Calculated properties

Compound; Symmetry; Case; Theory; Remark; Result
HgZn3Se3Te; R3m; -; DFT-PBEsol; -; formation energy -0.47 eV per atom
FeY2C; Immm, orthorhombic; (001)-plane biaxial strain: -0.5%; DFT-PBEsol; -; magnetic moment 0.19 μB per atom
Cd3SSe2; P3m1; +1.2% uniaxial strain along [0001]; SevenNet-l3i5+D3(BJ) (machine-learned potential); -; "energy relative to the unstrained cell 0.677 meV/atom; uniaxial stress, positive in tension 0.661 GPa"
C10H18Br2N4S2Sn; P-1; at 6 GPa; DFT (LDA); -; calculated band gap 3.23 eV
ordered SrAu5Al0.5Ga0.5; P-4m2, tetragonal; -; DFT (r2SCAN); doubtful; "refractive index at 589 nm 2.385; extinction coefficient at 589 nm 3.736"
Nb17O47; P2/m, monoclinic; -; DFT (r2SCAN); -; density of states within about 0.4 eV of the Fermi level 0.521 states/eV per atom
MoNi3; P63/mmc; -; PBEsol+SOC; -; calculated band gap 0.00 eV
V2HfN2; Immm, orthorhombic; fixed HfTi2N2 cell; DFT (r2SCAN); -; "density of states within about 0.2 eV of the Fermi level 0.760 states/eV per atom; shear modulus (Hill average) 88.24 GPa; Young's modulus (Hill average) 224.2 GPa; Poisson's ratio (Hill average) 0.271; longitudinal speed of sound in a polycrystal 5.805 km/s; transverse speed of sound in a polycrystal 3.256 km/s"
Ga7NAs6; R3m, rhombohedral; -; DFT (r2SCAN); -; "density 5.340 g/cm³; mean distance to the nearest neighbour 2.344 Å; lattice constant a 3.915 Å; lattice constant c 66.88 Å; mean distance from the Ga site to its first shell of neighbours 2.393 Å"
NbMn2B4; Immm, orthorhombic; -; DFT-PBEsol; -; "density of states within about 0.2 eV of the Fermi level 0.364 states/eV per atom; spin polarisation near the Fermi level -19.92 %; largest spin moment on one atom 1.808 μB"
HgCoBa2O4; P2/m, monoclinic; -; DFT-PBEsol; -; volume 22.4 Å³ per atom
C28H26Pb2; P-1, triclinic; -; SevenNet-0+D3(BJ) (machine-learned potential); -; "shear modulus (Hill average) 3.45 GPa; Young's modulus (Hill average) 9.31 GPa; Poisson's ratio (Hill average) 0.350"
Ti5Pt4NiGe5; R3m; at 1.5 GPa; DFT-PBEsol; -; hole mass (harmonic mean over directions) 0.805 m_e
CsAgGeF6; P312; -; PET-MAD-S 1.6 (machine-learned potential); without LO-TO splitting; highest zone-center phonon 600 cm⁻¹
BiSn4Ag2Ni6Sb; P1, triclinic; -; PET-OMat-S (machine-learned potential); -; formation energy -0.11 eV per atom
In4LiY5; P4/mmm, tetragonal; 3 GPa; DFT (LDA); -; density of states within about 0.2 eV of the Fermi level 0.689 states/eV per atom
Sn4Cu2Au; C2/m, monoclinic; -; optPBE-vdW; -; density of states within about 0.2 eV of the Fermi level 0.375 states/eV per atom
Ni4FePt3; Pmm2, orthorhombic; -; hybrid DFT (HSE06); -; magnetic moment 1.05 μB per atom
Al5Co4Mo; P4/mmm, tetragonal; (001)-plane biaxial strain: -1.2%; HSE03; -; volume 11.7 Å³ per atom
Mn2EuLaO6; P4/mmm, tetragonal; -; PET-OMat-S (machine-learned potential); -; lowest optical phonon at the zone centre (negative if imaginary) 44.50 cm⁻¹
Au3Co; I4/mmm, tetragonal; -; DFT (LDA); not the ground state; formation energy 0.23 eV per atom
SnCoCu2S4; I-42m, tetragonal; -; DFT-PBEsol; not the ground state; formation energy -0.34 eV per atom
Ni3Pt2V3Mn2; P4/mmm, tetragonal; -; PET-OMat-S (machine-learned potential); -; "elastic constant C44 119.2 GPa; Poisson's ratio (Hill average) 0.289; longitudinal speed of sound in a polycrystal 5.310 km/s; transverse speed of sound in a polycrystal 2.893 km/s; elastic Debye temperature 409.8 K"
Ga3LaMg4; P4/mmm, tetragonal; -; PET-OMat-S (machine-learned potential); -; formation energy -0.32 eV per atom
GaCu2AuS4; Ama2, orthorhombic; -; hybrid DFT (HSE06); doubtful: it includes the strain energy of another functional's geometry; formation energy -0.28 eV per atom
ordered Na0.25Li0.75O; P-1, triclinic; P-1-ordered, unlike-pair fraction 56%; DFT-PBEsol; -; hole mass (harmonic mean over directions) 2.154 m_e
Pb2Li2KCl8; P-1, triclinic; -; PET-MAD-S 1.6 (machine-learned potential); -; lowest optical phonon at the zone centre (negative if imaginary) -116.3 cm⁻¹
Cu6AgNi; Pmm2, orthorhombic; (010)-plane biaxial strain: -1%; DFT (r2SCAN); -; "density of states within about 0.2 eV of the Fermi level 0.387 states/eV per atom; energy relative to the unstrained cell 2.444 meV/atom; mean in-plane stress, positive in tension -3.263 GPa"
Al5Zn; Cmmm, orthorhombic; -; DFT-PBEsol; -; density of states within about 0.2 eV of the Fermi level 0.348 states/eV per atom
ordered InP0.2As0.8; Imm2, orthorhombic; (100)-plane biaxial strain: +2.25%; PBEsol0; doubtful: the k-mesh, or the interpolation on it, may be too coarse; calculated band gap 0.71 eV
Mo6NbTaTi; P312, trigonal; -; DFT (r2SCAN); -; density of states within about 0.2 eV of the Fermi level 0.673 states/eV per atom
Ge5SnS5Te; P3m1, trigonal; -; SevenNet-l3i5 (machine-learned potential); -; volume 26.3 Å³ per atom